Calculated properties

| Formula | System | Functional | Remark | Result |
|---|---|---|---|---|
| dysprosium-doped GaN, hexagonal BN-like polymorph with planarity enforced, 16.7% cation-site doping | zero external stress, random alloy modelled by one Ga40Dy8N48 SQS | r²SCAN+rVV10 | - | mean Ga charge state from Bader partitioning, positive for electron loss 1.66 e; mean Dy charge state from Bader partitioning, positive for electron loss 1.91 e; mean N charge state from Bader partitioning, positive for electron loss -1.70 e |
| Mg/Hf co-substituted GaN in the layered hexagonal phase, kept flat, with cation-site fractions of 8.33% and 8.33%, respectively | zero external stress, random alloy modelled by one Ga40Mg4Hf4N48 SQS | r²SCAN+rVV10 | - | mean Ga charge state from Bader partitioning, positive for electron loss 1.69 e; mean Mg charge state from Bader partitioning, positive for electron loss 1.71 e; mean Hf charge state from Bader partitioning, positive for electron loss 2.37 e; mean N charge state from Bader partitioning, positive for electron loss -1.75 e |
| polar o-ZrO2 with 6.25% of the cations replaced by Ga and 1.56% of the O sites left vacant as compensation | (001) film, +2% epitaxial strain, one Zr30Ga2O63 SQS supercell | r²SCAN+rVV10 | - | mean Ga charge state from Bader partitioning, positive for electron loss 1.99 e; mean Zr charge state from Bader partitioning, positive for electron loss 2.69 e; mean O charge state from Bader partitioning, positive for electron loss -1.34 e |
| vacancy-compensated layered hexagonal GaN (buckling fixed at zero, 6.25 cation% Zn, 2.08% of N sites vacant) | zero external stress, random alloy modelled by one Ga45Zn3N47 SQS | r²SCAN+rVV10 | - | mean Ga charge state from Bader partitioning, positive for electron loss 1.69 e; mean Zn charge state from Bader partitioning, positive for electron loss 1.13 e; mean N charge state from Bader partitioning, positive for electron loss -1.69 e |
| rock-salt GaN doped with 25 at.% Sc (cation basis) | zero external stress, random alloy modelled by one Ga36Sc12N48 SQS | r²SCAN+rVV10 | - | mean Ga charge state from Bader partitioning, positive for electron loss 1.72 e; mean Sc charge state from Bader partitioning, positive for electron loss 1.92 e; mean N charge state from Bader partitioning, positive for electron loss -1.77 e |
| wurtzite GaN with Mg on 25% of the cation sites and Nb on 12.5% of the cation sites | stress-free, one quasi-random Ga30Mg12Nb6N48 cell | r²SCAN+rVV10 | - | mean Ga charge state from Bader partitioning, positive for electron loss 1.64 e; mean Nb charge state from Bader partitioning, positive for electron loss 2.36 e; mean Mg charge state from Bader partitioning, positive for electron loss 1.70 e; mean N charge state from Bader partitioning, positive for electron loss -1.75 e |
| tetragonal (P42/nmc) Hf0.5Zr0.5O2 with Ga on 6.25% of the cation sites and compensating vacancies on 1.56% of the O sites | clamped to the polar phase's (001) plane at +1% biaxial strain, in its own lowest orientation, one quasi-random Hf15Zr15Ga2O63 cell | r²SCAN+rVV10 | the tetragonal cell is distorted, and is tetragonal only on average; the atoms moved further after the cell was relaxed, which leaves some stress | mean Ga charge state from Bader partitioning, positive for electron loss 2.00 e; mean Hf charge state from Bader partitioning, positive for electron loss 2.72 e; mean Zr charge state from Bader partitioning, positive for electron loss 2.69 e; mean O charge state from Bader partitioning, positive for electron loss -1.35 e |
| wurtzite GaN with Zn on 8.33% of the cation sites and Ge on 8.33% of the cation sites | stress-free, one quasi-random Ga40Zn4Ge4N48 cell | r²SCAN+rVV10 | - | mean Ga charge state from Bader partitioning, positive for electron loss 1.67 e; mean Zn charge state from Bader partitioning, positive for electron loss 1.12 e; mean Ge charge state from Bader partitioning, positive for electron loss 2.06 e; mean N charge state from Bader partitioning, positive for electron loss -1.66 e |